EtCOOH adsorbed on bare W(110), coverage 0.88 × 10¹⁴ cm⁻², molecular state / rev-vdW-DF2 / shortest interfacial C-W bond, adsorbate C to substrate W 2.22 Å